{"compound": "α-quartz SiO2", "space_group": "P3221", "system": "hydrogen–nitrogen defect pair (H_i–N_O), charge +1, spin 1/2, about C1 symmetry, nucleus: H with 1 N at 1.03 Å, part of the defect, 1.03 Å from the atom with the most spin", "method": "HSE06 hybrid DFT", "isotropic ¹H HFCC a_iso [MHz]": -58.6, "electron–nuclear dipolar coupling A_dip of ¹H (A∥ = A_iso + 2A_dip) [MHz]": 28.2, "spin density integrated over the atom's Voronoi cell [electrons]": 0.050, "PAW-sphere s spin population of the atom [electrons]": -0.014, "p contribution to the site's PAW-sphere spin magnetisation [electrons]": 0.007}
{"compound": "Ti3AlC–monoclinic HfO2–Ti3AlC junction with all three layers (001)-oriented", "system": "O atom (bonded to 3 Hf at 2.06 to 2.11 Å; 4.9 Å into the monoclinic HfO2(001) from the electrode's outer plane) in a stack", "method": "LAK ΔSCF on r2SCAN geometries", "remark": "atoms' shifts narrowly missed their lab check; one small model of the interface; the stack's own moments are left out; the oxide's binding energies are probably too high", "O 1s core-electron binding energy (CEBE) from the Fermi level, with one-line calibration to experiment [eV]": 531.75}
{"compound": "a-In–Ga–Zn–O with cation ratio In:Ga:Zn = 2:2:1", "system": "O atom (bonded to 2 In and 1 Ga; 3.91 Å from the defect) at interstitial H (charge +1; as a hydroxyl; nearest metals Ga at 2.3 Å, Ga at 2.5 Å, Ga at 2.6 Å, In at 2.7 Å and In at 3.5 Å)", "method": "HSE06 on r2SCAN geometries", "remark": "such values missed their lab check; a learned potential made the glass; includes a lasting rearrangement of the glass", "NQCC C_Q for ¹⁷O [MHz]": 5.65}
{"compound": "an O vacancy holding one H in amorphous InGaZnO4", "system": "charge +1, with H bonded to Ga at 1.61 Å, Zn at 1.77 Å, and 2.62 Å from the nearest O", "method": "r2SCAN meta-GGA", "remark": "a learned potential made the glass; this method's wavenumbers just missed their lab check", "highest-frequency H vibrational mode (harmonic) [cm⁻¹]": 1803, "net atomic charge of H from Bader analysis [e]": -0.45}
{"compound": "a-In–Ga–Zn–O with cation ratio In:Ga:Zn = 3:1:1", "system": "In atom (bonded to 5 O at 2.06 to 2.34 Å), non-defective cell, melt-quench realization 4", "method": "LAK on r2SCAN geometries", "remark": "such values missed their lab check, which had only other elements; a learned potential made the glass", "indium-115 quadrupolar coupling C_Q [MHz]": 198}
{"compound": "C", "space_group": "Fd-3m", "system": "chlorine on a lattice site (Cl_C), charge -1, spin 1, about C2v symmetry, nucleus: C with 4 C at 1.53 to 1.55 Å, 2.33 Å from the atom with the most spin, mean of 2 alike", "method": "HSE06 hybrid DFT", "smallest-magnitude principal value of the ¹³C hyperfine tensor [MHz]": 8.41, "¹³C hyperfine tensor eigenvalue with the second-largest absolute value [MHz]": 8.73, "¹³C hyperfine principal value Azz (largest in magnitude) [MHz]": 11.0, "core-polarization contribution to the ¹³C isotropic hyperfine coupling constant [MHz]": -0.39}
{"compound": "anatase TiO2 with 4 Sn for Ti in 8 formula units", "system": "one quasi-random cell, stress-free", "method": "HSE06 on r2SCAN+rVV10 geometries", "remark": "the same calculation in r2SCAN+rVV10 missed its lab check; these methods wrongly put other TiO2 phases below rutile", "ΔE_tot w.r.t. the rutile-type phase [meV per formula unit]": 46.3}
{"compound": "amorphous In-Ga-Zn oxide (In:Ga:Zn = 2:1:1)", "system": "O atom (bonded to 1 In and 2 Ga; to 2 In and 2 Ga without the defect; 2.95 Å from the defect) at interstitial H (charge -1; as a hydroxyl; nearest metals In at 2.5 Å, Zn at 2.6 Å, Ga at 2.6 Å, In at 2.6 Å and In at 3.0 Å)", "method": "r2SCAN meta-GGA", "remark": "such values missed their lab check; a learned potential made the glass; it may ionize in a larger cell; metals trap two of the electrons, and in HSE06 such forms are almost never as stable as charge +1; includes a lasting rearrangement of the glass", "NQCC C_Q for ¹⁷O [MHz]": 3.04, "electric field gradient asymmetry parameter": 0.65}
{"compound": "3C-SiC", "space_group": "F-43m", "system": "lithium on the carbon site (Li_C)", "method": "DD-RSH-CAM", "remark": "a charge may not be stable", "photoluminescence linewidth at 300 K for recombination of a valence-band hole with the defect in charge state +2 [eV]": 0.41}
{"compound": "the gas-phase reaction HN(CH3)2 + Si(O)(OSiH3)3 → CH3NHCH2 + Si(OH)(OSiH3)3", "system": "second reactant: a molecular model of a non-bridging oxygen, which is an Si-O radical; surface modeled: silica", "method": "ωB97X-D3(BJ)", "ΔS_rxn at 298 K and 1 bar [J/(mol K)]": 2.3, "reaction zero-point energy change ΔE_ZPE [kJ mol⁻¹]": -5.4}
{"compound": "a-Ta2O5 (4.7 OH/nm²)", "system": "tetrakis(dimethylamido)hafnium adsorbed on a full inhibitor layer of butylphosphonic acid (bound by BuPO3H2 + OH* → PC4H10O3* + H2O; 4.7 per nm²), cell footprint 1.27 nm², gas pressure set to 10 Pa", "method": "transition-state theory on r2SCAN+rVV10", "remark": "not checked against measurements; one patch of a glass that a learned potential made; the slab has a lower form; with estimated vibrations", "log10 θ_mol,eq (fractional, non-reactive) at 250 °C": -9.1}
{"compound": "gas-phase dissociative ionization e⁻ + AlCl2(NEt2) → AlCl(NEt2)⁺ + Cl + 2 e⁻", "method": "B2GP-PLYP-D3(BJ)//ωB97X-D3(BJ)", "remark": "not checked against measurements", "0 K thermochemical limit for the reaction [eV]": 11.52}
{"compound": "clean W(100)", "system": "one impact of a neutral 25 eV He atom, incident along the normal, on a line that passes 1.29 Å from W at the top and 1.64 Å from W at the top, slab at 0 K, at the moment of the greatest force on the projectile", "method": "r2SCAN molecular dynamics", "remark": "one trajectory, not a mean", "force acting on the projectile [eV/Å]": 59.3, "projectile distance to the closest tungsten atom [Å]": 1.10, "signed depth of the projectile from the uppermost host atom (positive downward) [Å]": 2.43, "kinetic energy of the projectile [eV]": 4.70}
{"compound": "alpha-Si3N4", "system": "scandium on the silicon site (Sc_Si), 6c Wyckoff site, 4 N neighbors at an average of 1.74 Å, chemical potentials referenced to the elemental phases (Δμi = 0)", "method": "HSE06 hybrid DFT", "remark": "a hybrid suits this metal reservoir poorly; not checked against measurements", "midgap formation energy [eV]": -0.18, "defect charge state q (EF at midgap) [e]": -1, "formation energy in the +1 charge state with the Fermi level at the valence band maximum [eV]": 1.11, "formation energy in the -1 charge state with the Fermi level at the valence band maximum [eV]": 2.89}
{"compound": "polar orthorhombic HfO2 (space group 29) with cation-site Mg at 3.12% and compensating O vacancies on 1.56% of the O sublattice", "system": "(111) layer under equibiaxial strain of +2%, one Hf31MgO63 special quasi-random cell, domain-wall-free switching with interchange of spacer and polar sublayers", "method": "r2SCAN+rVV10", "mean anion–cation relative displacement [Å]": 0.507, "effective anion charge averaged over the switching path [e]": -1.94}
{"compound": "(Cp)* → CHCHCHCHCH* step on the Ir(111) surface", "method": "optB88-vdW//rev-vdW-DF2", "remark": "the same calculation in rev-vdW-DF2 missed its lab check", "forward activation barrier from the adsorbed reactant [eV]": 1.19}
{"compound": "gas-phase dissociation Mo(MeCp) → Mo + MeCp", "method": "B2GP-PLYP-D3(BJ)//ωB97X-D3(BJ)", "remark": "not checked against measurements", "bond cleavage energy at 0 K [eV]": 2.37}
{"compound": "MoCl4* → MoCl3* + Cl* on the Si-terminated tetragonal MoSi2(112) surface", "method": "optB88-vdW//rev-vdW-DF2", "remark": "the same calculation in rev-vdW-DF2 missed its lab check; the barrier may be too low, as DFT didn't follow the whole path; it probably has a faster way to split", "forward activation barrier from the adsorbed reactant [eV]": 0.04, "ETS relative to the gas-phase reactant [eV]": -2.65}
{"compound": "bare NiSi(010), in the setting Pnma, whose b is the shortest axis", "system": "C atom (bonded to H and 2 C, and to Si of the surface) of intact adsorbed thiophene, coverage 0.89 per nm²", "method": "r2SCAN on r2SCAN+rVV10 geometries", "remark": "the thin slab distorts; the surface is metastable, as it has a lower form", "ground-state Bader charge of C [e]": -0.51, "QTAIM charge of C in the presence of the core hole, including the hole's charge [e]": -1.24, "adsorbate Bader electron gain in the core-hole state (overstates charge transfer)": 0.65}
{"compound": "the reaction cyclo[C(CH2CH3)CH2CH2CH2CH]* → cyclo[C(CH2CH3)CH2CH2CHCH]* + H* on Al-terminated RuAl(100)", "method": "rev-vdW-DF2", "remark": "not checked against measurements", "reaction energy relative to isolated adsorbed species, without coadsorbate interactions [eV]": 0.17}
{"compound": "reaction Mo((CH3)3CN)2(HN(CH3)2)N* → Mo((CH3)3CN)2N* + HN(CH3)2* on Mo/N-terminated β-Mo2N(001)", "method": "r2SCAN+rVV10//rev-vdW-DF2", "remark": "this method puts whole depositions too far uphill; the program warned about an electronic state", "reaction energy relative to isolated adsorbed species, without coadsorbate interactions [eV]": -0.80}
{"compound": "isolated system of one neutral selenium atom and one neutral lanthanum atom", "system": "lowest-lying state found, measured from the free-atom dissociation limit", "method": "scalar-relativistic ωB97M-V", "remark": "not checked against measurements", "potential energy of interaction with the atoms 0.3 Å apart [eV]": 11101.5, "potential energy of interaction with the atoms 0.35 Å apart [eV]": 7542.3, "potential energy of interaction with the atoms 0.4 Å apart [eV]": 5170.6, "potential energy of interaction with the atoms 0.45 Å apart [eV]": 3650.4, "potential energy of interaction with the atoms 0.5 Å apart [eV]": 2670.1, "potential energy of interaction with the atoms 0.6 Å apart [eV]": 1532.9}
{"compound": "α-MgPd3", "space_group": "I4/mmm", "system": "r2SCAN structure", "method": "r2SCAN + spin-orbit coupling", "product of bulk resistivity and electron mean free path for current along a, with constant mean free path [×10⁻¹⁶ Ω m²]": 11.5, "ρλ along the c axis at constant λ [×10⁻¹⁶ Ω m²]": 22.0, "ρλ (constant λ, from direction-averaged σ) [×10⁻¹⁶ Ω m²]": 13.6}
{"compound": "the aqueous cleavage of the Si-Ge bond of Si(GeH3)(OH)2-GeH3 (a cluster model of SiGe) by HCl", "system": "3 further explicit waters, etchant at 1 mol/L, its parts already together, direct path with no adduct", "method": "LC-ωPBE-D3(BJ)/SMD//B3LYP-D4", "remark": "this method missed its lab check", "Gibbs free energy of the reactant complex relative to the separated reactants at 25 °C [kJ mol⁻¹]": 13.8, "relative Gibbs free energy of TS1 (Si-Cl bond making, Si-Ge bond breaking, 25 °C, separated reactants = 0) [kJ mol⁻¹]": 110.2, "free energy at 25 °C of the bond-cleaved intermediate with a new group on the centre, relative to the isolated reactants [kJ mol⁻¹]": 90.8, "Gibbs free energy of TS2 (2 H transfers) relative to the separated reactants at 25 °C [kJ mol⁻¹]": 89.6, "Gibbs free energy of the product complex relative to the separated reactants at 25 °C [kJ mol⁻¹]": -54.9}
{"compound": "fcc rhodium (511) with a clean, smooth surface", "system": "(1×1) surface cell", "method": "r2SCAN meta-GGA", "remark": "not checked against measurements", "R_inter (fraction of electrons reflected into another band)": 0.39}
{"compound": "orthorhombic Pca2_1 Hf0.5Zr0.5O2 with Gd and Ti on 6.25% and 3.12% of the cation sites and compensating V_O on 1.56% of the O sites", "system": "fully relaxed, one Zr15Hf14Gd2TiO63 SQS, uniform switching through the tetragonal P4_2/nmc structure", "method": "r2SCAN+rVV10", "remark": "4f levels left out", "V/N_cation at the transition state [Å3]": 33.79, "calculated bandgap (at the transition state) [eV]": 3.25}
{"compound": "rutile TiO2 supercell (8 formula units) with 1 Hf substituting for Ti", "system": "(110)-oriented film, pseudomorphic on RuO2, P1 symmetry, axes of the ideal rutile cell with a ≤ b", "method": "DFT (PBEsol)", "remark": "the same calculation in r2SCAN+rVV10 missed its lab check; functionals disagree on how polar it is; for one orientation of the dopants; the cell is polar, so this may be a frozen ferroelectric's response; r2SCAN+rVV10 missed a lab check of how strain shifts anatase's soft mode; undoped rutile TiO2 comes out much too soft", "soft-mode frequency along the a axis [cm⁻¹]": 46, "b-axis soft-mode frequency [cm⁻¹]": 46, "frequency of the c-polarised soft phonon [cm⁻¹]": 34, "ratio of the soft-mode dielectric strength to the ionic permittivity along a": 0.25, "relative contribution of the soft mode to the lattice dielectric constant along b": 0.48, "fraction of the c-axis ionic permittivity due to the soft mode": 0.15}
{"compound": "aqueous cleavage of the Si-Cl bond of Si(OSiH3)(OH)2-Cl (a cluster model of SiO2 with leftover Cl) by water", "system": "in neat water with 3 additional explicit waters, direct route without adduct formation", "method": "LC-ωPBE-D3(BJ)/SMD//B3LYP-D4", "remark": "this method missed its lab check; the change with temperature is unreliable", "log10 k (Eyring, per bond, k in s⁻¹, 80 °C, pure water)": 5.1, "log10 k (Eyring, per bond, k in s⁻¹, 160 °C, pure water)": 5.1}
{"compound": "tetragonal HfO2 in P42/nmc with Sc at 6.25% of the cation sites, compensating O vacancies at 1.56% and non-compensating O vacancies at 1.56% of the O sites", "system": "σ = 0, single SQS configuration, Hf30Sc2O62", "method": "HSE06 on r2SCAN+rVV10 geometries", "remark": "the same calculation in r2SCAN+rVV10 missed its lab check; the tetragonal cell is distorted, and is tetragonal only on average", "energy relative to the polar o-phase (Pca2_1) [meV per formula unit]": 43.4}
{"compound": "the gas-phase ion-pair formation e⁻ + NbO(OMe)3 → NbO(OMe)2⁺ + OCH3⁻ + e⁻", "method": "ωB97M-V//ωB97X-D3(BJ)", "remark": "not checked against measurements", "0 K thermochemical limit for the reaction [eV]": 10.22}
{"compound": "freestanding (111)-oriented HfO2 thin film 4 cation layers thick, cut from the ferroelectric orthorhombic Pca2_1 phase", "system": "polar along c, added OH⁻/H⁺ ion pairs at 1 per 45 Å² cell, anion on the positive face and cation on the negative", "method": "LDA on r2SCAN+rVV10 geometries", "remark": "not checked against measurements; sensitive to the arrangement of H", "vacuum level (VL) offset of the +P face with respect to the −P face [eV]": 0.40}
{"compound": "gas-phase reaction BiH2(OiPr) → BiH2 + OiPr", "method": "PBE0-D3(BJ)", "remark": "not checked against measurements", "ΔH_diss(298 K) of the bond [kJ mol⁻¹]": 221.8, "entropy of reaction at 298 K and 1 bar [J/(mol K)]": 163}